Relaxed structures from a DFT study of I on P's site in InAlP2 (P-4m2)

They can include metastable forms and reference structures, such as a clean host or a free molecule. Learned potentials proposed many of the starting structures, and made any amorphous part.

A periodic cell (Al12IIn12P23, charge +2), relaxed in r2SCAN:
48
Lattice="-4.0164 -8.0328 -5.6938 4.0164 -8.0328 5.6938 -8.0328 4.0164 5.6938" pbc="T T T"
Al -6.358 -6.029 -2.625
P -2.076 -12.036 -1.611
P -6.038 -8.058 -1.517
P -1.99 -8.058 -1.512
P -6.038 -3.996 -1.518
P -1.989 -3.987 -1.514
In -4.038 -12.022 0.001
In -4.015 -8.01 0.024
In -4.01 -4.03 0.022
In -8.036 -4.025 0.052
I 0.004 -14.059 1.533
P -4.026 -10.035 1.542
P -7.955 -1.994 1.547
P -4.004 -2.014 1.55
P -0.028 -10.041 1.566
P -8.018 -6.032 1.567
P -3.991 -6.016 1.557
P -0.006 -6.021 1.571
P -0.007 -2.007 1.563
Al -6.032 -10.039 2.817
Al -2.051 -10.039 2.849
Al -10.032 -5.999 2.811
Al -5.99 -6 2.828
Al -2.026 -2.014 2.847
Al -2.003 -6.024 2.867
Al -5.974 -2.014 2.873
Al -9.695 -2.006 3.088
P -5.957 -12.057 4.096
P 1.945 -8.053 4.079
P -5.964 -8.026 4.099
P -2.009 -8.041 4.138
P -2.009 -4.012 4.137
P -6.013 0.003 4.145
P -6.02 -4.022 4.152
In -8.04 -7.666 5.395
In -8.037 3.649 5.392
In -0.014 -8.072 5.692
In -3.994 -8.01 5.704
In -7.997 -3.994 5.732
In -4.008 -4.014 5.686
In -7.993 -0.019 5.727
In -4.036 -0.015 5.728
P -4.026 -6.015 7.24
P -0.05 -6.034 7.196
P -4.019 -2.022 7.251
Al -6.03 -6.053 8.494
Al -2.021 -6.05 8.514
Al -6.018 -2.011 8.51

A periodic cell (Al12IIn12P23), relaxed in r2SCAN with forces of up to 0.10 eV/Å left:
48
Lattice="-4.0164 -8.0328 -5.6938 4.0164 -8.0328 5.6938 -8.0328 4.0164 5.6938" pbc="T T T"
Al -6.298 -6.034 -2.691
P -2.074 -12.035 -1.593
P -1.963 -8.054 -1.519
P -6.034 -8.049 -1.522
P -6.014 -4.012 -1.538
P -1.997 -4.01 -1.532
In -8.041 -8.046 0.034
In -3.996 -8.006 -0.007
In -8.022 -3.986 0.026
In -3.993 -4.046 0.001
In 0.038 -8.039 0.055
I 0.015 -14.21 1.426
P -4.02 -10.024 1.514
P -8.028 -6.008 1.55
P -0.013 -6.017 1.539
P -3.987 -2.02 1.538
P 0.004 -10.063 1.598
P -4.002 -6.023 1.557
P -7.947 -1.981 1.557
P 0.002 -1.986 1.635
Al -6.009 -10.012 2.816
Al -2.045 -10.048 2.837
Al -10.043 -6.004 2.828
Al -6.013 -5.993 2.825
Al 1.98 -6.009 2.822
Al -1.998 -6.041 2.855
Al -5.955 -2.014 2.873
Al -2 -2.022 2.854
Al -9.764 -2.012 3.027
P -5.914 -11.961 4.105
P -2.02 -8.05 4.133
P -5.993 -8.004 4.09
P 1.898 -7.965 4.102
P -6.024 -4.023 4.147
P -2.017 -4.033 4.138
P -5.991 -0.021 4.151
In -8.033 3.005 4.951
In -8.05 -7.732 5.463
In -4.017 -8.007 5.685
In -0.021 -8.037 5.705
In -4.016 -4.021 5.694
In -0.029 -4.022 5.705
In -7.998 0.032 5.721
P -4.035 -6.023 7.221
P -0.093 -6.036 7.248
P -4.024 -2.016 7.259
Al -5.98 -6 8.577
Al -2.091 -6.001 8.61

A periodic cell (Al12IIn12P23, atomic moments summing to 0.7 μB), relaxed in r2SCAN:
48
Lattice="-4.0164 -8.0328 -5.6938 4.0164 -8.0328 5.6938 -8.0328 4.0164 5.6938" pbc="T T T"
Al -6.333 -6.026 -2.662
P -2.119 -12.102 -1.642
P -6.037 -8.059 -1.537
P -2.021 -8.054 -1.54
P -6.063 -4.005 -1.505
P -1.989 -3.995 -1.501
In 0.006 -8.056 0.008
In -4.021 -8.024 0.015
In -4.021 -4.032 0.016
In 0.024 -4.035 0.047
In -8.064 -4.04 0.051
I -0.02 -13.934 1.504
P -4.023 -10.058 1.528
P -0.023 -6.051 1.546
P -0.039 -10.036 1.643
P -8.037 -6.057 1.552
P -4.01 -6.023 1.551
P -7.971 -2.008 1.551
P -4.006 -2.017 1.554
P 0.001 -1.993 1.563
Al -6.035 -10.065 2.802
Al 1.985 -10.07 2.84
Al -10.037 -6.036 2.843
Al -6.013 -6.044 2.839
Al -2.011 -2.019 2.84
Al -2.056 -10.044 2.868
Al -2.013 -6.038 2.854
Al -5.993 -2.027 2.867
Al -9.736 -2.008 3.064
P -5.985 -12.069 4.094
P -5.962 -8.08 4.075
P 1.933 -8.056 4.097
P -6.026 -4.037 4.132
P -2.021 -4.024 4.127
P -6.034 -0.013 4.142
P -2.039 -8.041 4.152
In -8.069 -7.225 5.116
In -8.054 3.72 5.448
In -0.033 -8.066 5.694
In -4.036 -8.024 5.71
In -4.026 -4.034 5.672
In -0.019 -4.019 5.68
In -4.038 -0.018 5.701
P -0.075 -6.04 7.216
P -4.031 -2.037 7.232
P -4.056 -6.023 7.251
Al -2.054 -6.058 8.529
Al -6.046 -2.049 8.489

A periodic cell (Al12IIn12P23, charge -2), relaxed in r2SCAN with forces of up to 0.20 eV/Å left:
48
Lattice="-4.0164 -8.0328 -5.6938 4.0164 -8.0328 5.6938 -8.0328 4.0164 5.6938" pbc="T T T"
I -3.843 -6.008 -3.153
Al -2.066 -9.882 -2.885
Al -6.349 -6.024 -2.56
P -2.138 -12.013 -1.809
P -6.123 -8.073 -1.409
P -1.841 -8.101 -1.375
P -6.148 -3.959 -1.422
P -1.868 -3.885 -1.349
In -3.975 -8.027 -0.027
In -4.011 -3.978 0.006
In -8.182 -3.948 0.066
In 0.12 -8.355 0.186
In 0.104 -3.66 0.209
P -0.049 -6.012 1.296
P -0.009 -10.538 1.45
P -3.992 -10.079 1.474
P -4.022 -6.015 1.518
P -0.019 -1.492 1.488
P -8.08 -5.988 1.554
P -4.041 -1.985 1.599
P -8.037 -1.941 1.56
Al -6.004 -10.072 2.739
Al 1.856 -6.053 2.684
Al -1.96 -6.033 2.728
Al -1.985 -10.149 2.772
Al -6.033 -6.026 2.799
Al -1.985 -1.904 2.801
Al -6.095 -2 2.898
Al -8.942 -1.961 3.77
P 1.836 -8.111 3.897
P -6.034 -12.057 4.034
P -6.013 -8.067 4.011
P -1.985 -8.079 4.012
P -1.974 -3.997 4.023
P -6.041 -4.058 4.118
P -6.068 0.043 4.132
In -8.182 -11.525 5.337
In -8.144 -8.566 5.345
In -4.017 -8.06 5.583
In -0.009 -8.106 5.631
In -3.989 -4.04 5.592
In 0.024 -4.022 5.596
In -4.128 0 5.757
P -4.017 -6.057 7.153
P -0.007 -6.047 7.164
P -4.065 -2.066 7.204
Al -6.054 -6.181 8.441
Al -2.018 -6.04 8.476

A periodic cell (Al12IIn12P23, charge -1, atomic moments summing to 0.3 μB), relaxed in r2SCAN:
48
Lattice="-4.0164 -8.0328 -5.6938 4.0164 -8.0328 5.6938 -8.0328 4.0164 5.6938" pbc="T T T"
I -3.882 -6.004 -3.234
Al -2.068 -9.921 -2.907
Al -6.409 -6.021 -2.525
P -2.134 -12.016 -1.781
P -6.108 -8.077 -1.423
P -1.874 -8.11 -1.399
P -6.133 -3.954 -1.429
P -1.898 -3.888 -1.378
In -3.988 -8.015 -0.007
In -4.019 -3.986 0.018
In -8.158 -3.966 0.071
In 0.088 -3.769 0.148
P -0.005 -10.447 1.417
P -0.043 -6.019 1.4
P -0.006 -1.595 1.449
P -3.977 -10.071 1.479
P -4.017 -6.009 1.533
P -8.059 -5.995 1.564
P -4.016 -1.982 1.586
P -7.99 -1.949 1.569
Al 1.891 -6.056 2.736
Al -5.973 -10.066 2.758
Al -1.972 -10.124 2.771
Al -6.021 -6.017 2.818
Al -1.98 -6.028 2.782
Al -1.965 -1.928 2.798
Al -6.028 -1.999 2.894
Al -9.346 -1.972 3.466
P 1.852 -8.113 3.925
P -5.997 -12.061 4.04
P -5.982 -8.058 4.027
P -1.987 -8.074 4.042
P -6.015 -4.039 4.138
P -1.974 -3.994 4.055
P -6.03 0.03 4.152
In -8.148 -11.546 5.319
In -8.121 -8.546 5.322
In -0.001 -8.093 5.639
In -4.005 -8.042 5.606
In -3.974 -4.023 5.632
In 0.026 -4.018 5.616
In -7.93 -4.243 5.826
In -4.091 -0.021 5.783
P -4.016 -6.051 7.173
P -0.018 -6.047 7.174
P -4.044 -2.062 7.248
Al -6.065 -6.148 8.425
Al -2.021 -6.046 8.49

A periodic cell (Al12IIn12P23), relaxed in r2SCAN with forces of up to 0.15 eV/Å left:
48
Lattice="-4.0164 -8.0328 -5.6938 4.0164 -8.0328 5.6938 -8.0328 4.0164 5.6938" pbc="T T T"
I -3.972 -5.944 -3.268
Al -2.061 -9.973 -2.899
Al -6.478 -6.066 -2.481
P -2.134 -12.057 -1.759
P -6.116 -8.127 -1.425
P -1.897 -8.128 -1.406
P -6.151 -3.976 -1.42
P -1.911 -3.946 -1.388
In -4.007 -8.039 0.006
In -4.036 -4.036 0.025
In -8.156 -4.01 0.097
In 0.079 -3.807 0.128
P -0.006 -10.429 1.41
P -0.042 -6.037 1.437
P -3.981 -10.103 1.471
P -4.021 -6.044 1.544
P -0.005 -1.651 1.466
P -8.053 -6.041 1.582
P -7.98 -1.992 1.597
P -4.009 -2.015 1.563
Al -5.956 -10.107 2.773
Al -1.985 -10.145 2.77
Al -1.99 -6.062 2.801
Al 1.905 -6.096 2.757
Al -6.018 -6.048 2.835
Al -1.975 -1.984 2.804
Al -5.979 -2.033 2.892
Al -9.54 -2.021 3.328
P 1.866 -8.148 3.949
P -5.951 -8.093 4.036
P -5.975 -12.104 4.055
P -1.991 -8.108 4.056
P -1.987 -4.034 4.069
P -6.01 -4.062 4.15
P -6.018 -0.009 4.167
In -8.121 -11.579 5.325
In -8.095 -8.545 5.302
In -3.99 -8.071 5.63
In -0.001 -8.115 5.635
In 0.015 -4.054 5.624
In -3.974 -4.052 5.654
In -7.937 -4.229 5.817
In -4.084 -0.072 5.808
P -4.014 -6.084 7.187
P -0.033 -6.079 7.182
P -4.032 -2.1 7.276
Al -6.062 -6.17 8.429
Al -2.031 -6.083 8.502

A periodic cell (Al24IIn24P47, charge +2), relaxed in r2SCAN:
96
Lattice="0 8.0328 11.3876 8.0328 -12.0491 0 8.0328 12.0491 0" pbc="T T T"
In 8.041 -3.962 0.002
In 4.058 -0.038 0.01
In 8.039 -0.001 0.003
In 12.015 -0.035 0.008
In 4.057 4.044 0.012
In 12.019 4.044 0.009
In 8.042 7.979 0.001
I 8.043 -10.048 1.518
P 4.096 2.003 1.523
P 8.035 2.002 1.544
P 11.981 2.005 1.526
P 8.036 -5.996 1.568
P 4.032 -2.022 1.557
P 8.04 -1.993 1.565
P 12.046 -2.021 1.553
P 4.036 6.028 1.555
P 8.04 6.002 1.554
P 12.042 6.029 1.552
P 8.034 10.005 1.575
Al 5.998 -6.016 2.84
Al 10.073 -6.016 2.836
Al 5.998 10.028 2.849
Al 10.071 10.026 2.845
Al 6.034 -2.014 2.857
Al 10.043 -2.013 2.857
Al 6.072 2.002 2.867
Al 9.999 2.004 2.862
Al 6.039 6.024 2.853
Al 10.038 6.021 2.853
Al 2.363 2.004 3.079
Al 13.72 2.004 3.073
P 6.028 -4.024 4.144
P 10.048 -4.026 4.14
P 6.033 -0.008 4.149
P 10.048 -0.006 4.147
P 6.039 4.016 4.14
P 10.038 4.014 4.142
P 6.033 8.031 4.143
P 10.04 8.031 4.141
P 2.028 -0.031 4.179
P 14.052 -0.028 4.183
P 2.028 4.044 4.172
P 14.054 4.04 4.173
In 8.038 -4.031 5.683
In 4.057 -0.018 5.73
In 8.042 0.003 5.694
In 12.021 -0.022 5.733
In 4.062 4.031 5.711
In 8.039 4.019 5.701
In 12.016 4.031 5.709
In 4.024 8.029 5.686
In 8.037 8.032 5.698
In 12.047 8.026 5.685
In 8.041 12.059 5.734
In 8.041 16.045 5.725
P 8.04 -6.027 7.244
P 8.034 -2.02 7.229
P 4.008 2.015 7.236
P 8.041 2.004 7.246
P 12.072 2.015 7.232
P 4.046 6.026 7.238
P 8.037 6.026 7.241
P 12.034 6.024 7.24
P 8.035 10.036 7.247
P 12.05 10.022 7.25
P 4.021 10.02 7.256
P 8.037 14.055 7.266
Al 6.034 -2.017 8.506
Al 10.032 -2.017 8.506
Al 6.012 2.037 8.508
Al 10.069 2.035 8.507
Al 2.039 5.992 8.504
Al 6.042 6.021 8.544
Al 10.033 6.021 8.541
Al 14.039 5.989 8.504
Al 6.031 10.034 8.546
Al 10.039 10.035 8.542
Al 6.027 14.059 8.553
Al 10.047 14.059 8.551
P 5.96 0.005 9.79
P 10.119 0.005 9.79
P 2.021 4.017 9.84
P 6.034 4.014 9.84
P 10.047 4.013 9.838
P 14.061 4.016 9.845
P 2.082 8.017 9.795
P 6.041 8.027 9.835
P 10.035 8.028 9.831
P 13.993 8.015 9.793
P 6.036 12.045 9.831
P 10.042 12.045 9.828
In 8.038 0.385 11.094
In 8.037 19.685 11.098
In 4.029 4.015 11.382
In 12.053 4.012 11.383
In 8.039 12.039 11.385

A periodic cell (Al24IIn24P47), relaxed in r2SCAN:
96
Lattice="0 8.0328 11.3876 8.0328 -12.0491 0 8.0328 12.0491 0" pbc="T T T"
In 4.011 -4.016 -0.001
In 8.035 -3.982 0.005
In 4.034 -0.007 0.003
In 12.042 -0.01 0.002
In 4.046 4.044 0.009
In 8.031 4.015 0.006
In 12.019 4.04 0.009
In 8.037 8.021 0.023
I 8.031 -10.167 1.43
P 4.079 2.017 1.543
P 8.031 2 1.543
P 11.98 2.012 1.54
P 8.033 -6.006 1.581
P 4.005 -2.005 1.558
P 8.03 -2.001 1.564
P 12.054 -2.006 1.561
P 4.03 6.032 1.562
P 8.026 5.995 1.573
P 12.033 6.029 1.561
P 8.023 10.033 1.643
Al 6.012 -2.011 2.849
Al 5.994 -6.016 2.853
Al 10.067 -6.013 2.856
Al 10.044 -2.012 2.851
Al 6.061 2.012 2.868
Al 9.998 2.012 2.868
Al 6.031 6.02 2.871
Al 10.025 6.018 2.864
Al 6.02 10.028 2.874
Al 10.033 10.027 2.864
Al 2.281 2.012 3.033
Al 13.775 2.01 3.03
P 6.022 -4.015 4.146
P 10.045 -4.012 4.148
P 6.027 -0.003 4.14
P 10.038 -0.002 4.14
P 2.022 -0.014 4.175
P 14.049 -0.007 4.174
P 2.02 4.038 4.171
P 6.019 4.013 4.156
P 10.038 4.012 4.154
P 14.053 4.036 4.167
P 6.011 8.022 4.162
P 10.053 8.023 4.154
In 8.034 -4.03 5.69
In 4.041 0.001 5.709
In 8.032 0.003 5.695
In 12.031 0.001 5.7
In 0.003 4.037 5.719
In 4.038 4.048 5.726
In 8.03 4.029 5.702
In 12.028 4.04 5.714
In 4.014 8.006 5.714
In 8.033 8.034 5.684
In 12.051 8.012 5.711
In 8.036 12.075 5.723
P 8.027 -6.013 7.249
P 8.029 -2.002 7.242
P 4.012 2.017 7.237
P 8.035 2.015 7.246
P 12.057 2.015 7.23
P 8.029 6.03 7.247
P 4.024 10.044 7.225
P 8.028 10.043 7.237
P 12.035 10.043 7.231
P 3.997 6.024 7.279
P 12.051 6.017 7.266
P 8.033 14.073 7.266
Al 6.005 -1.986 8.516
Al 10.056 -1.979 8.51
Al 6.011 2.054 8.523
Al 10.057 2.054 8.521
Al 6.018 6.032 8.541
Al 10.036 6.033 8.543
Al 6.019 10.035 8.541
Al 10.032 10.034 8.541
Al 1.967 6.045 8.61
Al 14.072 6.04 8.589
Al 6.009 14.06 8.556
Al 10.054 14.056 8.558
P 5.967 0.034 9.8
P 10.103 0.036 9.797
P 6.028 4.034 9.848
P 10.038 4.032 9.844
P 6.032 8.03 9.834
P 10.037 8.032 9.84
P 2.109 8.131 9.802
P 13.967 8.114 9.801
P 6.031 12.042 9.833
P 10.033 12.038 9.834
P 2.018 3.987 9.852
P 14.05 3.992 9.852
In 8.041 19.073 10.665
In 8.035 0.32 11.146
In 12.057 4.018 11.386
In 8.03 8.029 11.383

A periodic cell (Al24IIn24P47, charge -1, atomic moments summing to 0.3 μB), relaxed in r2SCAN:
96
Lattice="0 8.0328 11.3876 8.0328 -12.0491 0 8.0328 12.0491 0" pbc="T T T"
In 3.997 -4.005 0.011
In 12.035 -4.016 0.006
In 4.004 -0.018 0.018
In 12.032 -0.02 0.021
In 4 4.035 0.002
In 8.013 4.04 0.018
In 12.037 4.036 0.008
In 8.016 8.21 0.034
In 8.023 -4.168 0.067
In 8.016 -0.016 0.07
P 8.012 -6.323 1.436
P 4.066 2.012 1.527
P 8.018 6.101 1.512
P 8.009 10.338 1.45
P 8.02 -2.077 1.562
P 4 -2.011 1.578
P 12.03 -2.013 1.573
P 7.999 2.023 1.583
P 11.993 2.01 1.562
P 3.998 6.029 1.562
P 12.037 6.028 1.559
I 8.131 -10.012 2.496
Al 6.047 -6.075 2.806
Al 9.976 -6.055 2.807
Al 10.009 6.032 2.833
Al 6.029 6.051 2.836
Al 6.043 10.096 2.814
Al 9.976 10.075 2.812
Al 6.019 -2.036 2.87
Al 10.017 -2.017 2.872
Al 5.991 2.01 2.904
Al 9.986 2.008 2.867
Al 13.675 2.016 3.199
Al 2.802 2.016 3.512
P 6.027 -4.063 4.129
P 10.003 -4.041 4.126
P 10.007 4.023 4.135
P 6.037 4.055 4.146
P 9.994 8.044 4.098
P 6.039 8.068 4.108
P 6.032 -0.03 4.163
P 10.017 0 4.164
P 13.954 -0.057 4.274
P 2.084 4.149 4.286
P 13.948 4.09 4.277
P 10.105 11.934 4.279
In 4.016 8.008 5.647
In 12.012 8.026 5.644
In 8.017 -4.021 5.712
In 8.018 -0.018 5.732
In 8.022 4.034 5.709
In 16.06 4.028 5.714
In 8.022 8.04 5.694
In 8.026 12.05 5.722
In 4.079 -0.01 5.778
In 11.962 -0.032 5.798
In 4.098 4.063 5.773
In 11.938 4.079 5.772
P 4.018 9.981 7.247
P 12.01 9.992 7.244
P 8.012 -6.022 7.272
P 8.015 -2.025 7.286
P 4.003 2.031 7.282
P 8.008 2.018 7.252
P 12.024 2.035 7.266
P 8.019 6.041 7.263
P 4.054 6.066 7.293
P 11.983 6.071 7.28
P 8.013 10.032 7.266
P 8.022 14.065 7.261
Al 5.948 -2.039 8.529
Al 10.073 -2.037 8.538
Al 10.02 2.037 8.548
Al 2.012 6.01 8.538
Al 14.014 6.009 8.538
Al 5.997 2.041 8.564
Al 9.997 6.05 8.595
Al 6.038 6.053 8.598
Al 6.014 10.033 8.565
Al 10.016 10.03 8.559
Al 6.013 14.064 8.559
Al 10.025 14.061 8.573
P 5.931 0.006 9.766
P 10.098 0.014 9.767
P 14.047 4.024 9.85
P 2.056 7.996 9.803
P 13.967 8 9.796
P 6.015 12.052 9.842
P 1.987 4.024 9.854
P 6.029 4.029 9.876
P 10.012 4.023 9.865
P 6.036 8.048 9.887
P 10.003 8.05 9.889
P 10.022 12.039 9.853
In 8.01 -3.515 11.139
In 8.014 -0.521 11.106

A periodic cell (Al12IIn12P23), relaxed in r2SCAN with forces of up to 0.12 eV/Å left:
48
Lattice="-4.0164 -8.0328 -5.6938 4.0164 -8.0328 5.6938 -8.0328 4.0164 5.6938" pbc="T T T"
I -3.926 -6.008 -3.305
Al -6.417 -6.024 -2.46
P -2.125 -12.017 -1.762
P -6.075 -8.089 -1.402
P -1.869 -8.102 -1.395
P -6.094 -3.951 -1.403
P -1.888 -3.919 -1.382
In -3.968 -12.059 -0.047
In -3.968 -8.012 0.034
In -3.99 -4.01 0.049
In -8.064 -8.079 0.133
In -8.104 -3.984 0.12
P 0.019 -10.423 1.421
P -0.027 -6.032 1.444
P 0.017 -1.647 1.449
P -3.942 -10.076 1.498
P -8.015 -6.015 1.601
P -3.988 -6.014 1.571
P -7.944 -1.963 1.622
P -3.972 -1.991 1.587
Al -5.92 -10.072 2.795
Al -1.941 -10.114 2.792
Al 1.92 -6.061 2.762
Al -1.962 -6.037 2.833
Al -10.075 -5.92 2.788
Al -1.935 -1.951 2.82
Al -5.985 -6.019 2.862
Al -5.944 -2.008 2.916
Al -9.526 -1.985 3.347
P 1.875 -8.126 3.938
P -5.927 -12.073 4.075
P -5.919 -8.062 4.063
P -1.961 -8.082 4.088
P -1.955 -4.001 4.092
P -5.977 -4.035 4.177
P -5.982 0.014 4.188
In -8.106 -11.564 5.283
In -8.086 -8.536 5.284
In 0.036 -8.091 5.662
In -3.963 -8.04 5.662
In -3.939 -4.021 5.678
In -7.914 -4.228 5.825
In -7.928 0.206 5.833
P 0.014 -6.053 7.206
P -3.976 -6.05 7.214
P -4.002 -2.071 7.302
Al -6.04 -6.15 8.43
Al -1.987 -6.056 8.526

A periodic cell (Al12IIn12P23), relaxed in r2SCAN:
48
Lattice="-4.0164 -8.0328 -5.6938 4.0164 -8.0328 5.6938 -8.0328 4.0164 5.6938" pbc="T T T"
Al -6.295 -6.013 -2.7
P -2.068 -12.044 -1.635
P -6.018 -8.028 -1.545
P -1.964 -8.039 -1.531
P -6.012 -3.995 -1.549
P -1.961 -3.979 -1.527
In -8.026 -8.026 0.015
In -3.994 -7.984 -0.009
In -8.008 -4.001 0.025
In -3.987 -4.016 -0.005
I 0.052 -14.053 1.45
P -4.012 -10.021 1.5
P -8.004 -6.012 1.549
P -3.979 -5.999 1.542
P 0.015 -6.013 1.524
P -7.928 -1.981 1.538
P -3.988 -1.995 1.529
P -0.009 -10.042 1.593
P 0.015 -1.984 1.591
Al -5.997 -10.019 2.8
Al -2.045 -10.031 2.831
Al -10.005 -5.994 2.823
Al -5.986 -5.995 2.822
Al -1.978 -6.014 2.834
Al -2.008 -1.991 2.832
Al -5.957 -1.995 2.867
Al -9.693 -1.992 3.05
P -5.922 -12.027 4.073
P -5.943 -8.016 4.081
P -2.001 -8.023 4.113
P 1.946 -8.024 4.064
P -6.005 -4.012 4.136
P -2.003 -4.006 4.109
P -5.994 0.024 4.135
In -8.032 -7.515 5.313
In -8.017 3.474 5.273
In -3.984 -8.008 5.69
In -0.003 -8.036 5.669
In -7.984 -4.016 5.726
In -3.995 -4.001 5.674
In -0.009 -3.998 5.664
In -7.976 0.023 5.725
P -4.012 -6.003 7.226
P -0.036 -6.019 7.187
P -4.002 -2.006 7.239
Al -6.001 -6.032 8.51
Al -2.011 -6.019 8.517
Al -6.02 -2.002 8.49

A periodic cell (Al12IIn12P23, charge +2), relaxed in HSE06:
48
Lattice="-4.0164 -8.0328 -5.6938 4.0164 -8.0328 5.6938 -8.0328 4.0164 5.6938" pbc="T T T"
Al -6.357 -6.029 -2.626
P -2.086 -12.036 -1.603
P -6.027 -8.058 -1.515
P -1.993 -8.058 -1.506
P -6.033 -3.994 -1.515
P -1.991 -3.989 -1.512
In -4.043 -12.014 0.008
In -4.015 -8.004 0.027
In -4.01 -4.038 0.021
In -8.03 -4.027 0.053
I 0 -14.057 1.528
P -4.036 -10.024 1.543
P -7.957 -1.991 1.538
P -4.006 -2.026 1.542
P -0.025 -10.049 1.564
P -8.012 -6.037 1.559
P -3.997 -6.017 1.559
P 0.002 -6.026 1.57
P -0.003 -1.998 1.563
Al -6.044 -10.042 2.819
Al -2.054 -10.039 2.844
Al -10.025 -5.999 2.812
Al -5.992 -6 2.837
Al -2.029 -2.014 2.845
Al -2.002 -6.022 2.864
Al -5.976 -2.008 2.871
Al -9.703 -2.007 3.08
P -5.95 -12.059 4.105
P 1.93 -8.053 4.086
P -5.952 -8.031 4.105
P -2.007 -8.04 4.136
P -2.004 -4.011 4.14
P -6.021 -4.014 4.155
P -6.022 0.003 4.158
In -8.038 -7.679 5.395
In -0.022 -8.076 5.697
In -3.986 -8.004 5.705
In -7.998 -4.001 5.731
In -4.007 -4.017 5.68
In -8.001 -0.016 5.733
In -4.031 -0.014 5.719
P -4.018 -6.011 7.236
P -0.05 -6.032 7.189
P -4.02 -2.023 7.23
Al -6.023 -6.053 8.495
Al -2.016 -6.052 8.519
Al -6.008 -2.011 8.511
In -4.023 -4.367 11.088

A periodic cell (Al12IIn12P23), relaxed in HSE06:
48
Lattice="-4.0164 -8.0328 -5.6938 4.0164 -8.0328 5.6938 -8.0328 4.0164 5.6938" pbc="T T T"
Al -6.287 -6.026 -2.691
P -2.073 -12.04 -1.579
P -6.027 -8.048 -1.526
P -1.964 -8.05 -1.52
P -6.016 -4.003 -1.523
P -1.983 -4.012 -1.524
In -3.995 -7.992 -0.011
In -3.987 -4.058 -0.002
In -8.026 -3.988 0.035
In 0.038 -8.046 0.06
I 0.003 -14.252 1.402
P -4.024 -10.009 1.501
P -8.03 -6.022 1.542
P -0.013 -6.016 1.53
P -3.986 -2.035 1.522
P 0.008 -10.072 1.599
P -4.002 -6.023 1.561
P -7.954 -1.973 1.554
P 0.006 -1.95 1.64
Al -6.012 -10.012 2.81
Al -2.048 -10.047 2.831
Al -10.039 -6.008 2.835
Al -6.016 -5.993 2.827
Al 1.982 -6.007 2.816
Al -1.994 -6.038 2.857
Al -5.951 -2.014 2.865
Al -2.002 -2.025 2.85
Al -9.786 -2.009 3.014
P -5.913 -11.952 4.114
P -2.018 -8.052 4.137
P -5.993 -8.007 4.093
P 1.896 -7.96 4.104
P -6.026 -4.018 4.149
P -2.016 -4.031 4.151
P -6.009 -0.026 4.155
In -8.034 3.018 4.953
In -8.047 -7.751 5.476
In -4.017 -8.005 5.681
In -0.019 -8.038 5.707
In -4.018 -4.025 5.693
In -0.027 -4.022 5.715
In -4.028 -0.019 5.716
In -8 0.054 5.738
P -4.027 -6.027 7.217
P -0.088 -6.039 7.248
P -4.024 -2.018 7.244
Al -5.967 -6 8.58
Al -2.093 -5.998 8.619

A periodic cell (Al12IIn12P23, charge -1, net moment 1 μB), relaxed in HSE06:
48
Lattice="-4.0164 -8.0328 -5.6938 4.0164 -8.0328 5.6938 -8.0328 4.0164 5.6938" pbc="T T T"
I -3.895 -5.995 -3.221
Al -2.078 -9.922 -2.913
Al -6.419 -6.02 -2.522
P -2.123 -12.013 -1.774
P -6.106 -8.083 -1.426
P -1.873 -8.107 -1.401
P -6.128 -3.946 -1.432
P -1.9 -3.887 -1.377
In -3.988 -8.009 -0.012
In -4.019 -3.994 0.013
In 0.098 -8.268 0.141
In -8.154 -3.979 0.069
In 0.078 -3.766 0.158
P -0.001 -10.475 1.4
P -0.04 -6.024 1.391
P -0.003 -1.57 1.429
P -3.976 -10.059 1.477
P -4.009 -6.009 1.532
P -8.062 -6.009 1.566
P -4.006 -1.996 1.576
P -7.986 -1.949 1.555
Al 1.89 -6.056 2.742
Al -5.975 -10.068 2.763
Al -1.958 -10.117 2.762
Al -6.017 -6.009 2.819
Al -1.974 -6.031 2.788
Al -1.951 -1.936 2.791
Al -6.024 -1.997 2.887
Al -9.339 -1.968 3.461
P 1.864 -8.115 3.933
P -6.003 -12.067 4.046
P -5.982 -8.053 4.027
P -1.992 -8.076 4.058
P -6.029 -4.032 4.148
P -1.983 -3.996 4.066
P -6.051 0.025 4.164
In -8.144 -11.526 5.319
In -8.116 -8.563 5.315
In 0.005 -8.097 5.639
In -4.011 -8.024 5.614
In -3.982 -4.025 5.636
In 0.029 -4.011 5.615
In -4.096 -0.028 5.778
P -4.016 -6.039 7.186
P -0.017 -6.045 7.158
P -4.048 -2.068 7.251
Al -6.076 -6.147 8.423
Al -2.012 -6.051 8.492

A periodic cell (Al12IIn12P23, charge -2), relaxed in HSE06 with forces of up to 0.10 eV/Å left:
48
Lattice="-4.0164 -8.0328 -5.6938 4.0164 -8.0328 5.6938 -8.0328 4.0164 5.6938" pbc="T T T"
I -3.84 -6.003 -3.148
Al -2.074 -9.89 -2.889
Al -6.349 -6.023 -2.577
P -2.123 -12.014 -1.796
P -6.121 -8.072 -1.417
P -1.856 -8.095 -1.388
P -6.139 -3.962 -1.429
P -1.887 -3.889 -1.357
In -3.981 -8.024 -0.033
In -4.016 -3.978 0.009
In -8.176 -3.953 0.058
In 0.104 -8.338 0.173
In 0.087 -3.68 0.197
P -0.038 -6.014 1.315
P -0.001 -10.539 1.431
P -3.99 -10.069 1.477
P -4.018 -6.015 1.513
P -8.044 -1.933 1.535
P -0.011 -1.495 1.464
P -8.08 -5.994 1.553
P -4.04 -1.993 1.605
Al -6.005 -10.072 2.748
Al 1.865 -6.057 2.709
Al -1.959 -6.032 2.737
Al -1.972 -10.146 2.767
Al -6.027 -6.018 2.803
Al -1.972 -1.909 2.794
Al -6.112 -1.998 2.899
Al -8.947 -1.959 3.743
P 1.85 -8.115 3.919
P -6.042 -12.062 4.04
P -6.017 -8.061 4.014
P -1.985 -8.079 4.019
P -1.972 -3.997 4.037
P -6.045 -4.054 4.136
P -6.074 0.042 4.148
In -8.175 -11.508 5.344
In -8.137 -8.58 5.346
In -0.007 -8.114 5.636
In -4.017 -8.045 5.58
In -3.987 -4.043 5.601
In 0.032 -4.014 5.598
In -4.123 -0.008 5.762
P -0.012 -6.048 7.147
P -4.019 -6.052 7.161
P -4.068 -2.074 7.213
Al -6.063 -6.175 8.441
Al -2.013 -6.045 8.479
